Within r2SCAN, the nickel copper silicide Ni3Cu2Si2 in No. 166 is found to have a permittivity at 633 nm (ε1) of -1.8 and a permittivity at 633 nm (ε2) of 13.
the Ca-Ag-Au compound Ca2Ag2Au15 in No. 166 was studied in r2SCAN, where its permittivity at 633 nm (ε1) equals -13 and its permittivity at 633 nm (ε2) equals 7.3.
Within r2SCAN, the Y-Sc-Al compound YSc5Al4 in No. 123 is found to have a permittivity at 633 nm (ε1) of -1.4 and a permittivity at 633 nm (ε2) of 24.
NdVGe3 in P63/mmc was studied in r2SCAN, where its permittivity at 633 nm (ε1) equals 20 and its permittivity at 633 nm (ε2) equals 31.
C1 N1 Y4 in No. 74 was studied in r2SCAN, where its permittivity at 633 nm (ε1) equals 3.8 and its permittivity at 633 nm (ε2) equals 11.
Within r2SCAN, Mg8Au2In3 in Cmmm is found to have a permittivity at 633 nm (ε1) of -18 and a permittivity at 633 nm (ε2) of 19.
Within r2SCAN+rVV10, the indium tin telluride In3SnTe4 in No. 139 is found to have a permittivity at 633 nm (ε1) of 11 and a permittivity at 633 nm (ε2) of 17.
Within r2SCAN+rVV10, ZrNbSe4 in P2/m is found to have a permittivity at 633 nm (ε1) of 1.9 and a permittivity at 633 nm (ε2) of 8.1.